Computed values

compound	theory	remark	interlayer mass-transport rate per path, exchange mechanism, downward, at 25 °C [s⁻¹]	interlayer mass-transport rate per path, exchange mechanism, downward, at 100 °C [s⁻¹]	interlayer mass-transport rate per path, exchange mechanism, downward, at 250 °C [s⁻¹]	interlayer mass-transport rate per path, exchange mechanism, downward, at 400 °C [s⁻¹]
single Fe adatom at a type-A step edge (square microfacet) of Au(111)	transition-state theory on PBEsol with r²SCAN+rVV10's prefactor	the same calculation in r2SCAN+rVV10 missed its lab check on barriers; the adatom is metastable, as it's lower once it enters or rearranges the surface; the prefactor is assumed, and may be tenfold off; only a scale, as the barrier is under 3 kT	4.4e+11	5.9e+11	8.5e+11	1e+12